DFT results

Q: What does HSE06 give for CsNaLa2Th5Sb8 (space group P3m1)?
A: The computed bandgap energy is 0.00 eV.

Task: estimate the HSE06 result for trigonal ordered Mg$_{0.2}$Zn$_{0.8}$S (space group No. 156).
Answer: computed bandgap energy 3.45 eV